Computed values

TASK on r2SCAN geometries run on Zn2SnO4 (P4122) with W on 6.25% of the Sn sites (7.7×10²⁰ cm⁻³), periodic array of neutral dopants, at the undoped r2SCAN lattice, no spin-orbit coupling (remark: not checked against measurements; dopant states pin the Fermi level, so the carrier count is an estimate) finished: mean energy of the second-lowest majority-spin W d level in the conduction band above the valence band edge = 4.00 eV, lower edge of the second-lowest majority-spin W d resonance in the conduction band relative to the valence band maximum = 3.94 eV, top of the second-lowest spin-majority W d sub-band lying in the conduction band relative to the valence band maximum = 4.02 eV, filling fraction of the second-lowest W d level in the conduction band for the majority spin = 0.0 %, fraction of the second-lowest majority-spin W d conduction-band state localized on W = 64 %